compound, space group, system, functional, remark, result
"the aqueous conversion of [CuF2(H2O)4] (octahedral, doublet) to [CuF2(H2O)3] (square pyramidal, doublet)", -, balanced by liquid water, LC-ωPBE-D3(BJ)/SMD//B3LYP-D4 with no outer waters, not checked against measurements, ΔG° at 25 °C -11.9 kJ/mol
Al_Hf–V_O pair at the 180° (100) DW in polar o-phase HfO2 (Pca2_1), -, "X2^- mode keeps its sign across the DW, polar layers unshifted, q = +1, pair at (0, 0, 0) and (0.25, -0.25, 0.25) in the nonpolar reference cell, O_3c site, 1 pair/51 Å² of DW", r2SCAN on r2SCAN+rVV10 geometries, "not checked against measurements; uncorrected for its images' field, which can attract the wall", unsigned energy difference of the defect between the two domains 0.671 eV
gas-phase dissociative ionization e⁻ + BMe3(AsH3) → BMe3 + AsH3⁺ + 2 e⁻, -, -, B2GP-PLYP-D3(BJ)//ωB97X-D3(BJ), not checked against measurements, thermochemical reaction threshold ΔE(0 K) 9.71 eV
polar orthorhombic (Pca21) Hf0.5Zr0.5O2 with La on 12.5% of the cation sites and W on 6.25% of the cation sites, -, "stress-free, one quasi-random Hf13Zr13La4W2O64 cell", r2SCAN+rVV10, not checked against measurements, calculated energy gap (counting any defect levels) 2.9 eV
fcc Cu(111) / bcc Mo(110) junction, -, "most stable of 3 small samples, stacked bottom to top, 10:8 surface unit cells, max. strain 0.9%, 6° twist between close-packed directions, the two interfacial planes randomly intermixed (~50% of atoms exchanged)", r2SCAN, "the mixing is imposed, and needn't be stable", "net Bader charge per unit area of the lower Cu -5.1 e/nm²; electrons lost per unit area by the upper Mo (Bader analysis, negative if gained) 5.1 e/nm²"
Ni + Sb system (two neutral atoms in free space), -, "lowest state found, referenced to the free atoms", scalar-relativistic LDA, not checked against measurements, E_int at R = 0.3 Å 8836.1 eV; E_int at R = 0.35 Å 5939.9 eV; E_int at R = 0.4 Å 4149.3 eV; E_int at R = 0.45 Å 2980.8 eV; E_int at R = 0.5 Å 2127.5 eV; E_int at R = 0.6 Å 1131.8 eV
β-gallium oxide, C2/m, "substitutional N on the O site (N_{O}), q = +2, 3-coordinate O site, point group C1", HSE06 at r2SCAN's lattice, -, N–O bond length at the defect 1.344 Å
gaseous Se2⁻, -, "doublet, anion of: diselenium", ωB97X-D3(BJ), -, Hirshfeld charge per Se atom -0.50 e; Hirshfeld spin population on each Se atom 0.50
gaseous PMe2Ph, -, name: dimethyl(phenyl)phosphine, binary-encounter-Bethe (BEB) theory on Hartree-Fock orbitals with an ωB97M-V threshold, not checked against measurements, peak electron-impact TICS 21.9 Å²; position of the maximum in the electron ionisation cross-section 71 eV
silicon on titanium's site in a stack of monoclinic HfO2(010) sandwiched between TiN(001) electrodes with 3.7 more oxygen atoms per nm², -, "electrode termination layer at interface 1, bonded to 5 N and 1 O atoms, sheet density 9.4×10¹³/cm²", r2SCAN, one site in one model, "closest-neighbor bond length of the Si atom, to O 1.67 Å; Bader effective charge of the Si atom (negative = electrons gained) 3.13 e"
bare Cu(111), -, "RuO4 adsorbed on a full inhibitor layer of butanethiol (bound by BuSH → C4H9S* + ½ H2; 6.1 per nm²), less one molecule per cell,, 1.48 nm² cell", transition-state theory on rev-vdW-DF2//r2SCAN+rVV10, not checked against measurements; its electronic state is in doubt; with estimated vibrations, Arrhenius Ea for molecular desorption at 250 °C 2.37 eV; log10(k_des/s⁻¹) for molecular desorption at 150 °C -11.2; log10(k_des/s⁻¹) for molecular desorption at 250 °C -5.8; log10(k_des/s⁻¹) for molecular desorption at 350 °C -2.1
amorphous InGaZnO4 quenched at 270 K/ps, -, "O atom (neighbours Zn at 1.97 Å (which has 4 O), In at 2.07 Å (5 O), Zn at 2.07 Å (4 O), In at 2.20 Å (5 O)), quenched sample no. 5, free of defects", r2SCAN, not checked against measurements; a learned potential made the glass, O 1s XPS binding energy shift (initial-state approximation) referenced to the mean of all O sites in the defect-free film 0.61 eV
Si36N22C28H54 model of a-SiCN:H at 39 at% H, -, "reaction Si-H + H2 → Si-H + H2 of one molecule with one Si-H bond, one site selected for low TS energy, d(Si–H) = 1.49 Å, attacked Si with 1 H, 2 N and 1 C neighbors, leaving H with 1 Si", rev-vdW-DF2 on r2SCAN+rVV10 geometries, not checked against measurements; the glass is a bond-switching model, pre-reactive complex energy relative to the separated reactants (free molecule and empty glass) -0.13 eV
AlCl3/α-cristobalite SiO2(101) with 4.9 F nm⁻², -, "adsorbed without dissociation, 0.61/nm²", r2SCAN+rVV10, not checked against measurements, E(adsorbate/surface) − E(surface) − ½E(Al2Cl6) -0.01 eV
the reaction 9/2 Mo3Si(s) + Mo(CO)6(g) → 1/2 Mo5Si3(s) + 6 Mo2C(s) + 3 SiO2(s), -, -, r2SCAN+rVV10//rev-vdW-DF2, "this method missed its lab check, putting depositions too far uphill", "reaction energy without zero-point or thermal corrections -16.93 eV; ΔG_rxn (200 °C, each gas at 1 bar) -15.17 eV; ΔG_rxn (300 °C, each gas at 1 bar) -14.79 eV; ΔG_rxn (400 °C, each gas at 1 bar) -14.42 eV"
CH3CH(CH3)O adlayer on the Si-terminated C49-TiSi2(021) surface (a < c < b), -, supercell area of 1.36 nm², rev-vdW-DF2, "a forced packing, past saturation; may be far too high, as forms that rebuild the surface were set aside", "work function at a coverage of 7.4 per nm² 3.26 eV; mean Bader partial charge summed over each adsorbate, at 7.4 adsorbates per square nanometer -0.84 e"
Pbca ZrO2 with 6.25% Si cation-site substitution and 3.12% uncompensated O-site vacancies, -, "σ = 0, single SQS configuration, Zr30Si2O62", r2SCAN, not checked against measurements, ΔE relative to the polar Pca2_1 phase 25.2 meV per formula unit
third intermediate in the aqueous cleavage of the Sn-O bond of Sn(OH)3-OSi(OH)3 (a cluster model of a silicate of Sn) by HF2⁻, -, "3 further explicit waters, etchant at 1 mol/L, a path on which the metal first binds the new group; at this point: with the bond whole and a new group other than water on the metal", B3LYP-D4/C-PCM, -, Sn–O distance to the leaving group 2.263 Å
"bare (010) surface of NiSi (space group Pnma, b < a and b < c)", -, "O atom (in OH; bonded to H, and to Si of the surface; donating an H bond to O) of reacted H2O2 (split into 2 × OH (on Si)), θ = 0.89 nm⁻²", r2SCAN ΔSCF on r2SCAN+rVV10 geometries, "its lab check passed, but had no case like this; the thin slab distorts; the surface is metastable, as it has a lower form; other products may be lower", "O 1s binding energy (referenced to the Fermi level, calibrated to one measured line) 531.17 eV"
gas-phase reaction Cu(acac)2 → Cu(acac)(CH3) + CH3C(O)CHCO, -, acac: acetylacetonate, rev-vdW-DF2//PBE0-D3(BJ), "the same calculation in ωB97M-V missed its lab check on main-group barriers; the saddle lies below the separated products; a bond opens before this saddle, over an unknown barrier", enthalpy of activation at 298 K for a single step 185.6 kJ/mol
boron nitride, F-43m, "Ni interstitial (Ni_{i}), neutral charge state, defect density 1×10²⁰ cm⁻³", PBEsol (partly with r2SCAN force constants) + T-matrix and Boltzmann transport, "the same calculation in r2SCAN missed its lab check; rough, as a distortion around the defect is nearly unstable", phonon thermal conductivity degradation (T = 300 K) 77 %; increase in thermal resistivity at 300 K 3.8 m K/kW
F⁻-induced Si–Ge bond scission in the SiGe model cluster SiH2(OH)-GeH3 in water, -, "with 3 extra explicit water molecules and 1 M etchant, via an associative route", PBE0-D3(BJ)/SMD//B3LYP-D4, "this method missed its lab check; no saddle was found, so a constrained structure stands in for it", free energy of the Si–F bond-forming transition state TS1 relative to the isolated reactants at 25 °C 47.6 kJ/mol
Al3Pt2, P-3m1, -, r2SCAN+SOC, not checked against measurements, "(ρ₀λ)_a, constant mean free path 14.6 ×10⁻¹⁶ Ω m²; ρ₀λ product along c (constant mean free path approximation) 31.4 ×10⁻¹⁶ Ω m²; directionally averaged resistivity–mean free path product, constant-λ approximation 17.8 ×10⁻¹⁶ Ω m²"
free-standing (100) slab of antipolar orthorhombic (Pbca) HfO2 with 6 cation layers, -, "Miller indices referred to a 10.0 × 5.2 × 5.0 Å cell, 1 HF adsorbed per 26 Å² surface cell on each side", r2SCAN+rVV10, the same calculation in HSE06 missed its lab check; sensitive to the arrangement of H; the k-mesh can miss a band edge, bulk-referenced ionization potential (average of the two surfaces) 8.41 eV
HF(a) + O(a) → OH(a) + F(a) on Ru(0001), -, -, rev-vdW-DF2, -, "F-H separation at the saddle point for the dissociating bond 1.18 Å; H–O distance in the transition state, forming bond 1.22 Å; ν‡ (magnitude of the imaginary frequency, fixed slab) 719 1/cm; net atomic Bader charges summed over the adsorbate in the transition state -1.04 e; zero-point energy contribution to the forward activation barrier -0.06 eV"
gaseous TaO⁻, -, "triplet, anion of: tantalum monoxide", ωB97X-D3(BJ), -, tantalum–oxygen distance 1.732 Å
HBr_ads on molybdenum (110), -, -, r2SCAN+rVV10//rev-vdW-DF2, the same calculation in rev-vdW-DF2 missed its lab check, adsorption energy E_ads (negative = bound) -0.58 eV
OH-terminated a-WO3 (4.1 OH/nm²) as a model for tungsten native oxide, -, "reaction [C4H9O3P]H* + Ru(EtCp)2 → [C4H9O3P]Ru(EtCp)* + EtCpH (Ru(EtCp)2 = bis(ethylcyclopentadienyl)ruthenium) at a full inhibitor layer of butylphosphonic acid (bound by BuPO3H2 + OH* → PC4H10O3* + H2O; 1.4 per nm²), less one molecule per cell,, 1.46 nm² supercell, gas pressure 10 Pa", transition-state theory on r2SCAN+rVV10, "not checked against measurements; one patch of a glass that a learned potential made; the product can fall back, so it assumes a further step that takes 1 s; with estimated vibrations", "common logarithm of the net per-site reaction rate in s⁻¹ at 150 °C, competition from other reactions ignored -15.7; common logarithm of the net per-site reaction rate in s⁻¹ at 250 °C, competition from other reactions ignored -13.6; common logarithm of the net per-site reaction rate in s⁻¹ at 350 °C, competition from other reactions ignored -10.7"
an O vacancy with added N near the interface of amorphous Al2O3 on amorphous InGaZnO4, -, 2.4 Å into the amorphous InGaZnO4 from interface 1, HISS, one site in one model; a nearby site is lower; a lower state of another sort isn't counted; a lower structure may be missing; includes a wider rearrangement of the stack; not checked against measurements, energy required to remove the N atom to a free neutral atom at fixed defect charge +2 2.71 eV
Sc-doped wurtzite AlN with Sc on 20.8% of cation sites, -, "unstressed single-domain crystal, disorder represented by a single Al38Sc10N48 quasirandom cell", HSE06, -, C11 344 GPa; C12 146 GPa; C13 127 GPa; C33 270 GPa; C44 109 GPa
"polar o-phase Hf0.5Zr0.5O2 (Pca2_1) doped with Al on 6.25% of cation sites, with 1.56% of the O sites vacant for charge compensation and a further 1.56% vacant uncompensated", -, "σ = 0, single SQS configuration, Hf15Zr15Al2O62", HSE06 on r2SCAN+rVV10 geometries, not checked against measurements, calculated energy gap (counting any defect levels) 2.1 eV
gaseous CHBrI2, -, name: bromodiiodomethane, ωB97M-V without VV10//ωB97X-D3(BJ), not checked against measurements, mean electronic polarisability at zero frequency 15.3 Å^3